Q: What does PBE+D3 give for Cl substituting for S (site 2 of 4) in Zn5S4Se (R3m) (25% Cl) (remark: doubtful)?
A: The total spin moment per cell is 0.141 Bohr magnetons and the maximum local spin moment is 0.026 Bohr magnetons.

Q: What does r²SCAN give for Sn on the Sb site (Sn_Sb) in SbNbO4 (Pna2_1) (12.5% Sn-doped)?
A: The total spin moment per cell is 1 Bohr magnetons.

Q: What does GGA-PBE give for In on the Pb site (In_Pb) (site 2 of 2) in Pb4CdSnTe6 (P-3m1) (1 in every 12 substituted) (remark: doubtful: the moment doesn't fit the electron count, so bands are partly filled on this k-mesh)?
A: The total spin moment per cell is 0.537 Bohr magnetons and the maximum local spin moment is 0.082 Bohr magnetons.

Q: What does GGA-PBEsol give for a neutral O-site vacancy (V_O) (site 7 of 7) in La2Ti2SiO9 (C2/m) (supercell of 28 atoms) (remark: doubtful)?
A: The total spin moment per cell is 0.499 Bohr magnetons and the maximum local spin moment is 0.081 Bohr magnetons.

Task: estimate the GGA-PBEsol result for Mn on the Zn site (Mn_Zn) in Cd2ZnTe3 (I-4m2) (1 in every 5 substituted) (remark: doubtful).
Answer: total spin moment per cell 5.001 Bohr magnetons

Q: What does GGA-PBE give for Hg on the Al site (Hg_Al) in 2H-silver aluminium oxide (+1% equibiaxial strain parallel to (0001), Hg doping level 12.5%)?
A: The total spin moment per cell is 0.991 Bohr magnetons and the maximum local spin moment is 0.191 Bohr magnetons.

Q: What does PBE+D3(BJ) give for a neutral Sb vacancy (5-fold site) in Sb2Se3 (Pnma) (40-atom cell) (remark: doubtful: the moment doesn't fit the electron count, so bands are partly filled on this k-mesh)?
A: The total spin moment per cell is 0.555 Bohr magnetons and the maximum local spin moment is 0.131 Bohr magnetons.

Task: estimate the AM05 result for a neutral Ge-site vacancy (V_Ge) (site 1 of 2) in Ge3Si3N8 (C2) (supercell of 28 atoms).
Answer: total spin moment per cell 4 Bohr magnetons and maximum local spin moment 0.439 Bohr magnetons

Task: estimate the r²SCAN result for a neutral Cd-site vacancy (V_Cd) (site 3 of 3) in MgCd3Zn2O6 (P3m1) (supercell of 36 atoms).
Answer: total spin moment per cell 2 Bohr magnetons and maximum local spin moment 0.440 Bohr magnetons

Q: What does r²SCAN give for Br on the S site (Br_S) (site 2 of 2) in dipotassium disulfide (P-62m) (8.33% Br-doped) (remark: doubtful: the run may have ended in a false, metastable or unconverged electronic or spin state)?
A: The total spin moment per cell is 0.000 Bohr magnetons and the maximum local spin moment is 0.002 Bohr magnetons.

Task: estimate the GGA-PBE result for N on the O site (N_O) (5-fold site) in perovskite calcium manganese oxide (Pnma) (4.17% N-doped) (remark: not the ground state).
Answer: total spin moment per cell 23 Bohr magnetons and maximum local spin moment 2.710 Bohr magnetons

Q: What does r²SCAN give for a neutral Sn-site vacancy (V_Sn) in tin(IV) oxide (I-42d) (supercell of 24 atoms)?
A: The total spin moment per cell is 4 Bohr magnetons.

Task: estimate the LAK result for P on the Se site (P_Se) in Mg4SeTe3 (P-4m2) (1 in every 4 substituted).
Answer: total spin moment per cell 1 Bohr magnetons and maximum local spin moment 0.323 Bohr magnetons

Q: What does GGA-PBEsol give for Hf on the Ta site (Hf_Ta) (site 3 of 3) in Ta3VO10 (Amm2) (1 in every 9 substituted)?
A: The total spin moment per cell is 1 Bohr magnetons and the maximum local spin moment is 0.196 Bohr magnetons.

Q: What does r²SCAN give for P substituting for O (next to 2 Ge and 1 Sn) in GeSnO4 (Cmmm) (1 in 16)?
A: The total spin moment per cell is 1 Bohr magnetons and the maximum local spin moment is 0.430 Bohr magnetons.

Q: What does GGA-PBE give for a neutral Si-site vacancy (V_Si) in beta-trisilicon tetranitride (supercell of 28 atoms)?
A: The total spin moment per cell is 3.936 Bohr magnetons and the maximum local spin moment is 0.647 Bohr magnetons.

Q: What does PBE+D3(BJ) give for a neutral Hg-site vacancy (V_Hg) (site 5 of 6) in Hg6Se5Te (P3m1) (supercell of 36 atoms) (remark: doubtful)?
A: The total spin moment per cell is 0.000 Bohr magnetons.

Task: estimate the LDA result for Ge on the Al site (Ge_Al) (site 4 of 4) in Al4Se3S (P3m1) (1 in every 16 substituted) (remark: doubtful).
Answer: total spin moment per cell 0.000 Bohr magnetons and maximum local spin moment 0.000 Bohr magnetons

Task: estimate the r2SCAN+D3(BJ) result for Ga substituting for Ti in a sheet of ZrTiP2Cl2 (1 in 6).
Answer: total spin moment per cell 1 Bohr magnetons and maximum local spin moment 0.159 Bohr magnetons

Task: estimate the r²SCAN result for a neutral O vacancy (next to 1 Li and 3 Mn) in Li2MgMn3O8 (R-3m) (28-atom cell).
Answer: total spin moment per cell 18 Bohr magnetons and maximum local spin moment 2.879 Bohr magnetons

Q: What does r²SCAN give for a neutral Mg-site vacancy (V_Mg) (site 2 of 3) in Mg3CdZn2Se6 (P3m1) (supercell of 36 atoms) (remark: doubtful: the moment doesn't fit the electron count, so bands are partly filled on this k-mesh)?
A: The total spin moment per cell is 1.706 Bohr magnetons and the maximum local spin moment is 0.315 Bohr magnetons.

Task: estimate the r²SCAN result for vanadium on the Mo site in potassium orthomolybdate (Fd-3m) (25% V-doped).
Answer: total spin moment per cell 1 Bohr magnetons and maximum local spin moment 0.245 Bohr magnetons

Task: estimate the GGA-PBE result for a neutral Ge-site vacancy (V_Ge) in GeSi3 (R3m) (in-plane biaxial strain of +1.5%, (0001) orientation (pseudocubic {111}), 28-atom simulation cell) (remark: doubtful).
Answer: total spin moment per cell 0.222 Bohr magnetons and maximum local spin moment 0.057 Bohr magnetons

Task: estimate the GGA-PBE result for O substituting for F in Rb2NiF6 (Fm-3m) (16.7% O).
Answer: total spin moment per cell 1 Bohr magnetons and maximum local spin moment 0.873 Bohr magnetons